Calculated properties

HSE06 on r2SCAN geometries predicts that Re-doped InGaZnO$_4$ (R3m, 11.1% of Ga sites substituted, 1.4×10²¹ cm⁻³) (periodically doped crystal, Ga and Zn segregated by layer, neutral dopants in a C$_s$ configuration, cell held at the pristine r2SCAN size and shape, no spin-orbit interaction) (remark: not checked against measurements; another form is close in energy, and other methods may prefer it) has a calculated mean energy of the lowest majority-spin Re d gap level relative to the VBM of 1.41 eV, a calculated bottom of the lowest majority-spin Re d level in the gap (above the valence band edge) of 1.40 eV, a calculated lowest majority-spin Re d defect level in the band gap, top relative to the VBM of 1.41 eV, a lowest majority-spin Re-d gap level occupancy of 100 % and a share on Re of the lowest majority-spin Re d level in the gap of 66 %.